When orthorhombic InI in Immm, #71 is calculated with r²SCAN+rVV10, the ΔE_f is -0.42 eV atom⁻¹. Experiment gives InI (Cmcm) a formation enthalpy of -27.8 kcal/mol (298 K).